Computed values

amorphous HfO₂ film surface with an areal OH density of 6.7/nm², reaction C3H9OSi* + H2O → C3H10OSi + OH* at a full inhibitor layer of (dimethylamino)trimethylsilane (bound by SiMe3(NMe2) + H* → SiC3H9* + C2H7N; 2.5 per nm²), 1.19 nm² surface unit cell
functional: ωB97M-V//r2SCAN+rVV10
remark: r2SCAN+rVV10 missed its lab check on layers' densities and losses; one patch of a glass that a learned potential made
ΔE‡ (from the adsorbed state): 1.17 eV
ΔE_TS (vs. separated reactants): 0.15 eV
reaction energy with the products still adsorbed, referenced to the separated reactants: -0.11 eV
energy of the separated products relative to the separated reactants: 0.55 eV
desorption energy of the gaseous by-product: 0.66 eV

amorphous SiO₂ film surface with an areal OH density of 4.1/nm², MoO2Cl2 adsorbed on a full inhibitor layer of pivalic acid (bound by tBuCOOH + OH* → C5H9O2* + H2O; 2.8 per nm²), less one molecule per cell,, 1.45 nm² supercell, gas pressure 10 Pa
functional: transition-state theory on rev-vdW-DF2//r2SCAN+rVV10
remark: not checked against measurements; one patch of a glass that a learned potential made; the slab has a lower form; with estimated vibrations
common logarithm of the fraction of sites occupied by the intact molecule at equilibrium at 400 °C, disregarding reactions: -10.7

wurtzite AlN with Sc on 33.3% of the cation sites, (0001) film at +2% biaxial strain, one quasi-random Al32Sc16N48 cell
functional: r²SCAN
remark: not checked against measurements
lattice constant a: 3.329 Å
cell parameter c: 4.880 Å

H-terminated Ge(001)-(2×1), reaction SiH4(g) + H* → SiH3* + H2(g) (exchange with a surface group; the molecule's Si atom gives one of its own H atoms to the leaving group, and takes the surface's) at a surface Ge atom, surface cell area 2.56 nm²
functional: r2SCAN+rVV10
remark: not checked against measurements
transition-state energy relative to the adsorbed state: 2.40 eV
relative energy of the transition state (zero = separated reactants): 2.19 eV
reverse reaction barrier relative to the adsorbed product state: 2.51 eV
overall reaction barrier, maximum energy rise from any state to a subsequent state, including product desorption: 2.40 eV

amorphous In-Ga-Zn-O (In:Ga:Zn = 1:3:2), In atom (neighbours O at 2.08, 2.17, 2.21, 2.23, 2.28 and 2.37 Å; nearest metal Zn at 3.11 Å; 6.29 Å from the defect) at an O vacancy holding one H (charge 0; as H on metal; the missing O was bonded to 3 Ga; nearest metals Ga at 1.9 Å, Ga at 1.9 Å, Ga at 2.5 Å, Ga at 3.3 Å and Ga at 3.3 Å)
functional: LAK on r2SCAN geometries
remark: a learned potential made the glass; this form is never the stable one in HSE06
N_s↑ − N_s↓ in the atom's PAW sphere: 0.002 electrons
p-projected spin density integrated over the atomic PAW sphere: 0.000 electrons
d component of the site-projected spin magnetisation (PAW sphere): 0.000 electrons

gaseous SCl2⁺, doublet, cation of: sulfur dichloride
functional: ωB97X-D3(BJ)
central atom–ligand distance d(S–Cl): 1.923 Å
chlorine–sulfur–chlorine angle: 107 degrees

low-density a-InGaZnO₄ (ρ = 5.53 g/cm³), O atom (bonded to 1 In, 1 Ga and 1 Zn; 3.29 Å from the defect) at an O vacancy holding two H (charge 0; as two H on metals; the missing O was bonded to 2 In and 1 Zn; nearest metals In at 2.0 Å, Zn at 2.1 Å, In at 2.1 Å, Zn at 3.6 Å and Zn at 3.6 Å)
functional: r²SCAN
remark: such values missed their lab check; a learned potential made the glass
¹⁷O QCC (C_Q): 5.32 MHz
electric-field-gradient (EFG) asymmetry η: 0.34

hydroxylated (0001) surface of α-Al₂O₃ with a bridging OH density of 15.3 nm⁻², O atom (in a molecule with no bond to the surface; bonded to H and C; accepting 2 H bonds from O, donating an H bond to O) of intact adsorbed iPrOH, surface coverage 0.73 nm⁻²
functional: r2SCAN ΔSCF on r2SCAN+rVV10 geometries
remark: not checked against measurements
core-level O 1s binding-energy shift (relative to O bonded to H and C in gaseous iPrOH): -1.95 eV
initial-state part of the O 1s shift (relative to O bonded to H and C in gaseous iPrOH): -0.54 eV
final-state (screening) part of the O 1s shift (relative to O bonded to H and C in gaseous iPrOH): -1.41 eV